Calculations on La2NiO4 in I4/mmm with r²SCAN yield an E_form of -2.96 eV per atom.
With r²SCAN, we obtain for Ag₂AsCuO₄ in No. 1 a magnetic moment per atom of 0.00 μB per atom.
With G₀W₀@HSE06 with spin-orbit coupling, we obtain for CaMgPb in No. 129 (start: HSE06) a classification margin from one-shot GW of 0.07 eV, a signed inversion gap at the G0W0 level (negative when bands are inverted) of 0.07 eV and a persistent inversion energy in the single-shot GW approximation of 0.07 eV.
With r²SCAN, we obtain for AlCo₂Ge₂Mn in No. 164 a calculated electronic band gap of 0.00 eV.